HSE06 gives Sc4SiGeS2 in I-4m2 a cell volume per atom of 19.2 Å³/atom. r2SCAN predicts that CdSnTe4Zn2 in I-4, #82 (-1.5% axial strain in the [001] direction) has a lowest Γ-point phonon frequency excluding acoustic modes (imaginary reported as negative) of 29.74 cm^-1.